Calculated properties

1. Ta3AlC2 MAX phase, Cd substitutional on Ta (3-fold site), 1 in 24: PBEsol mean density of states in a window of roughly ±0.4 eV centred on E_F 0.248 states/eV per atom
2. FePtPd2 [P4/mmm, no. 123], neutral Pt monovacancy, 32-atom cell: PBEsol mean density of states in a window of roughly ±0.4 eV centred on E_F 1.007 states/eV per atom, spin polarization ratio near the Fermi energy -43.93 %, net spin magnetisation per cell 34.09 Bohr magnetons, largest local magnetic moment (spin contribution) 3.317 Bohr magnetons
3. CdHfBi [Fmmm]: PBEsol mean density of states in a window of roughly ±0.4 eV centred on E_F 0.488 states/eV per atom
4. inverse Heusler Mn2CoGe, Zn substitutional on Co, 25% Zn: r2SCAN (remark: doubtful) mean density of states in a window of roughly ±0.4 eV centred on E_F 0.523 states/eV per atom, spin polarization ratio near the Fermi energy 14.85 %, net spin magnetisation per cell 11.04 Bohr magnetons, largest local magnetic moment (spin contribution) 3.462 Bohr magnetons
5. Ta2Ru [Cmcm], neutral Ta vacancy (next to 6 Ru and 8 Ta), 36-atom cell: optB88-vdW mean density of states in a window of roughly ±0.4 eV centred on E_F 0.684 states/eV per atom
6. WMnFe4 [F-43m, no. 216], neutral Fe monovacancy, 24-atom cell: PBEsol mean density of states in a window of roughly ±0.4 eV centred on E_F 1.097 states/eV per atom, spin polarization ratio near the Fermi energy -8.82 %, net spin magnetisation per cell 35.06 Bohr magnetons, largest local magnetic moment (spin contribution) 3.072 Bohr magnetons
7. Co13Pd [Cm, no. 8], neutral Co monovacancy (site 7 of 13), 42-atom cell: HSE06 (remark: doubtful: the run may have ended in a false, metastable or unconverged electronic or spin state) mean density of states in a window of roughly ±0.4 eV centred on E_F 0.278 states/eV per atom, spin polarization ratio near the Fermi energy -31.79 %, net spin magnetisation per cell 74.48 Bohr magnetons, largest local magnetic moment (spin contribution) 2.186 Bohr magnetons
8. Mn5Si3 [P63/mcm]: N12 mean density of states in a window of roughly ±0.4 eV centred on E_F 1.188 states/eV per atom